- gaseous Ni(SiClF2)(tmeda)Cl, tmeda: tetramethylethylenediamine: r²SCAN-D4//ωB97X-D3(BJ) singlet–triplet splitting E(T) − E(S) 23.5 kJ/mol
- gaseous RhCl3(CO): PBE0-D3(BJ)//ωB97X-D3(BJ) singlet–triplet splitting E(T) − E(S) 17.2 kJ/mol